DFT results

Sc2MnPd9 in P4/mmm, tetragonal, neutral O in an interstitial position (O_i), 24 atoms/cell by hybrid DFT (HSE06) -> electronic DOS in a window of about ±0.4 eV centered on the Fermi energy 0.432 states/eV per atom, spin polarization near the Fermi level -8.48 %, M_tot per cell 9.608 μ_B, largest atomic spin magnetic moment 4.491 μ_B
MnTe2 in P-3m1, trigonal by hybrid DFT (HSE06) -> electronic DOS in a window of about ±0.4 eV centered on the Fermi energy 0.327 states/eV per atom, spin polarization near the Fermi level 66.50 %, largest atomic spin magnetic moment 4.074 μ_B [observed: MnTe2 (pyrite, Pa-3): ordered moment = 5 μB (for Mn)]
ZrCrB in P4/nmm, tetragonal by DFT (r2SCAN) -> electronic DOS in a window of about ±0.4 eV centered on the Fermi energy 0.593 states/eV per atom
Ru3IrCo3 in P3m1, trigonal by HSEsol -> electronic DOS in a window of about ±0.4 eV centered on the Fermi energy 0.534 states/eV per atom, spin polarization near the Fermi level -3.76 %, largest atomic spin magnetic moment 2.265 μ_B
RhPt2Bi4 in C2/m, neutral Bi vacancy (5-fold site), 28-atom cell by r2SCAN+SOC -> electronic DOS in a window of about ±0.4 eV centered on the Fermi energy 0.532 states/eV per atom
TaNb3W2C3 in P3m1, trigonal by hybrid DFT (HSE06) -> electronic DOS in a window of about ±0.4 eV centered on the Fermi energy 0.303 states/eV per atom
Ba2Au5Ge3 in P-4m2, tetragonal, neutral Au-on-Ge antisite defect (Au_Ge) (4-fold site), 30 atoms/cell by hybrid DFT (HSE06) -> electronic DOS in a window of about ±0.4 eV centered on the Fermi energy 0.302 states/eV per atom
EuFe4Sb12 in Im-3, Mn substituting for Fe, 1 in 8 by MS0 (remark: not the ground state; doubtful) -> electronic DOS in a window of about ±0.4 eV centered on the Fermi energy 0.397 states/eV per atom, spin polarization near the Fermi level 87.32 %, M_tot per cell 9 μ_B, largest atomic spin magnetic moment 6.614 μ_B
Au13Cu2 in P-1, triclinic by SG4 (remark: doubtful) -> electronic DOS in a window of about ±0.4 eV centered on the Fermi energy 0.271 states/eV per atom
YCu2Al3 in P6/mmm, hexagonal by DFT (r2SCAN) -> electronic DOS in a window of about ±0.4 eV centered on the Fermi energy 0.256 states/eV per atom
Sr4PdZn3 in Pmm2, orthorhombic, neutral Zn vacancy (V_Zn) (site 1 of 3), 32 atoms/cell by vdW-DF-C09 -> electronic DOS in a window of about ±0.4 eV centered on the Fermi energy 0.648 states/eV per atom
Pd3Au2In2 in R-3m, rhombohedral, Hg on the Au site (Hg_Au), 1 out of 8 by DFT-PBEsol -> electronic DOS in a window of about ±0.4 eV centered on the Fermi energy 0.343 states/eV per atom
Sc4SSe5 in C2/m, monoclinic, neutral Sc vacancy (V_Sc) (next to 1 S and 5 Se), 30 atoms/cell by MS0 -> electronic DOS in a window of about ±0.4 eV centered on the Fermi energy 0.139 states/eV per atom
La2Ir3CuAl4 in C222, orthorhombic, neutral Cu-on-La antisite defect (Cu_La), 30 atoms/cell by DFT-PBEsol -> electronic DOS in a window of about ±0.4 eV centered on the Fermi energy 0.594 states/eV per atom
ScHf3Al8 in P3m1, Pb substituting for Al (site 3 of 4), 1 in 24 by MGGAC -> electronic DOS in a window of about ±0.4 eV centered on the Fermi energy 0.340 states/eV per atom
MgLa2MoO6 in R-3, rhombohedral, neutral O vacancy (V_O), 30 atoms/cell by DFT (r2SCAN) (remark: doubtful: the average over energy may be far from the value at the Fermi level itself, and can even change the other way) -> electronic DOS in a window of about ±0.4 eV centered on the Fermi energy 0.163 states/eV per atom, spin polarization near the Fermi level 92.86 %